Computed values

orthorhombic GaAl₂PAs₂(001) surface [No. 71], 17.0 Å thick layer / GGA-PBEsol / density of states within about 0.2 eV of the Fermi level 0.399 states/eV per atom
hexagonal TaNiCu(112̄0) surface [No. 187], 6.2 Å thick layer / WC (remark: doubtful: it includes the strain energy of another functional's geometry) / surface energy 2.97 J/m²
CsAlSe2 [C2/c], (001) surface, 22.2 Å film / HSE / mean distance to the nearest neighbour 2.715 Å / distance between the film's outermost nuclei 21.29 Å / shortest distance between two atoms 2.212 Å
orthorhombic SrSnO₃ [No. 20], neutral vacancy on the oxygen sublattice (site 2 of 4), supercell of 40 atoms / GW (G0W0 from r2SCAN) / computed widest gap near the Fermi level 2.127 eV / computed gap between filled and empty levels 2.127 eV [measured: undoped SrSnO3 (Pnma): band gap = 4.0 eV (approximate value)]
monoclinic Si₂CGe [No. 6], neutral vacancy on the silicon sublattice (site 3 of 8), vs. pure elements, 32 atoms/cell / GGA-PBEsol (remark: doubtful: it relaxed to a cell whose proportions differ from the given one's by over 8%) / defect formation energy 0.55 eV
monoclinic Ba₄Ca₄ZnCd₃ [No. 8] / vdW-DF-C09 / computed band gap 0.00 eV
tetragonal Ti₄NiGe₃(101) surface [No. 140], 11.0 Å thick layer / GGA-PBEsol / mean distance to the nearest neighbour 2.501 Å / distance between the film's outermost nuclei 9.633 Å / shortest distance between two atoms 2.335 Å
monoclinic Bi₃SbGa₂Te₉ [No. 8], two-dimensional structure, 1L / HSE / computed band gap 0.76 eV
monoclinic Hf₂Sn₂S₇Se [No. 6], neutral selenium on the tin site (next to 6 S), vs. pure elements, 24 atoms/cell / HSE06+D3(BJ) (remark: doubtful: it includes the strain energy of another functional's geometry) / defect formation energy 2.57 eV
monoclinic Co₂PtNi₆ [No. 12] / BEEF-vdW / density of states within about 0.4 eV of the Fermi level 1.278 states/eV per atom / spin polarisation near the Fermi level -68.05 % / largest spin moment on one atom 1.750 μB
tetragonal Hf₂ZrIr₉ [No. 123], substitutional tantalum on the hafnium site, 1/4 substitution / WC / density of states within about 0.4 eV of the Fermi level 0.684 states/eV per atom
monoclinic HfTiSi₂O₈ [No. 8], neutral vacancy on the oxygen sublattice (site 3 of 8), supercell of 36 atoms / GAM (remark: doubtful: differences from other cells or methods may come from unequal k-meshes, smearings or other settings) / largest spin moment on one atom 1.097 μB